Simulation summary

r²SCAN+rVV10 run on Ga2ZrI6 (R-3), at 300 K finished: cubic-to-harmonic force ratio in percent at classical thermal displacements = 23, four-phonon scattering as a percentage of all scattering of heat-carrying phonons = 16, percentage contribution of tunneling to thermal conductivity = 18